Computed values

- BaSrGe2 [Pmc21], neutral Sr monovacancy, periodic cell with 32 atoms: DFT-PBEsol density of states within about 0.4 eV of the Fermi level 0.425 states/eV per atom
- CsCo2Se2 [I4/mmm], Zn substituting for Co, 25% Zn: PBEsol+SOC density of states within about 0.4 eV of the Fermi level 0.683 states/eV per atom
- famatinite Cu3SbS4 [I-42m], Mn substituting for Sb, 1 in 4: MS1 density of states within about 0.4 eV of the Fermi level 0.388 states/eV per atom, spin polarisation near the Fermi level 16.05 %, net spin moment of the cell 2.617 μB, largest spin moment on one atom 3.738 μB
- CoPdNi2Te6 [R3]: GAM density of states within about 0.4 eV of the Fermi level 0.691 states/eV per atom
- YNi4Sb2 [P42/mnm], neutral antisite Sb on the Y sublattice, periodic cell with 28 atoms: hybrid DFT (HSE06) density of states within about 0.4 eV of the Fermi level 0.499 states/eV per atom
- Nb3Au [Pm-3n], Cr substituting for Nb, 1 in 24: hybrid DFT (HSE06) density of states within about 0.4 eV of the Fermi level 0.761 states/eV per atom, spin polarisation near the Fermi level 16.29 %, net spin moment of the cell 10.32 μB, largest spin moment on one atom 3.619 μB
- BaCuZn2 [R-3m], neutral Zn interstitial, periodic cell with 32 atoms: DFT-PBEsol density of states within about 0.4 eV of the Fermi level 0.572 states/eV per atom
- EuCuOSe [P4/nmm], Ce-for-Eu substitution, 1/8 substitution: DFT-PBEsol density of states within about 0.4 eV of the Fermi level 1.495 states/eV per atom, spin polarisation near the Fermi level 88.07 %, net spin moment of the cell 43.53 μB, largest spin moment on one atom 6.149 μB
- C15 ZrCo2 [Fd-3m]: v2-sregTM density of states within about 0.4 eV of the Fermi level 1.252 states/eV per atom
- HgCr2Se4 [Fd-3m], neutral Cr vacancy, 28-atom cell: hybrid DFT (HSE06) density of states within about 0.4 eV of the Fermi level 0.193 states/eV per atom, spin polarisation near the Fermi level 72.69 %, net spin moment of the cell 18 μB, largest spin moment on one atom 3.173 μB
- Ta3NbV2C6 [P4mm], Zr-for-vanadium substitution (site 1 of 2), 1/8 substitution: DFT (r2SCAN) density of states within about 0.4 eV of the Fermi level 0.384 states/eV per atom
- AsTe [Fm-3m]: DFT (r2SCAN) density of states within about 0.4 eV of the Fermi level 0.497 states/eV per atom